{"compound": "monoclinic HfO2", "space_group": "P21/c", "system": "S on O's site next to W on Hf's site, charge +1, spin 1/2, on the O site with 4 Hf at a mean 2.20 Å, about C1 symmetry, nucleus: O with 1 W at 1.95 Å and 2 Hf at 2.10 Å, 1.95 Å from the atom with the most spin", "method": "DFT-HSE06", "remark": "the sign means little, as η is near 1", "¹⁷O quadrupole coupling constant [MHz]": -2.05, "quadrupole asymmetry parameter": 0.90}
{"compound": "sapphire (Al2O3)", "system": "Zn substituting for Al next to Ca substituting for Al, charge -1, spin 1/2, about C1 symmetry, nucleus: O with 3 Al at 1.85 to 1.97 Å, with the most spin", "method": "r2SCAN on HSE06 geometries", "¹⁷O quadrupole coupling constant [MHz]": -6.57, "∫(ρ↑ − ρ↓) dV over the atom's Voronoi cell [electrons]": 0.446}
{"compound": "baddeleyite (ZrO2)", "system": "N substituting for O next to Mg substituting for Zr, charge 0, spin 1/2, on the O site with 3 Zr at a mean 2.09 Å, about C1 symmetry, nucleus: O with 3 Zr at 2.15 to 2.22 Å and 1 Mg at 2.28 Å, 2.68 Å from the atom with the most spin", "method": "DFT-HSE06", "remark": "the sign means little, as η is near 1", "¹⁷O quadrupole coupling constant [MHz]": 0.87, "quadrupole asymmetry parameter": 0.98}
{"compound": "zircon-type HfSiO4", "system": "Sc substituting for Hf, charge +1, spin 1, about C1 symmetry, nucleus: O with 1 Si at 1.67 Å, 1 Hf at 2.15 Å and 1 Sc at 2.77 Å, 2.87 Å from the atom with the most spin", "method": "r2SCAN on HSE06 geometries", "remark": "a lower, rearranged state exists", "¹⁷O quadrupole coupling constant [MHz]": -8.72, "∫(ρ↑ − ρ↓) dV over the atom's Voronoi cell [electrons]": 0.555}
{"compound": "HfZrO4", "space_group": "Pc", "system": "C substituting for O next to Al substituting for Hf, polar orthorhombic phase, Hf and Zr in alternate (001) planes, charge 0, spin 1/2, on the O site with 2 Hf and 1 Zr at a mean 2.11 Å, about C1 symmetry, nucleus: O with 2 Zr at 2.03 to 2.15 Å and 1 Hf at 2.07 Å, 2.74 Å from the atom with the most spin", "method": "r2SCAN on HSE06 geometries", "¹⁷O quadrupole coupling constant [MHz]": 1.29, "∫(ρ↑ − ρ↓) dV over the atom's Voronoi cell [electrons]": 0.031}